First-principles data

[HSEsol] Mn2IrRh2PtAl2 (P-4m2), ordered, space group P-4m2, 33% unlike pairs: total magnetic moment per atom = 1.2 μB/atom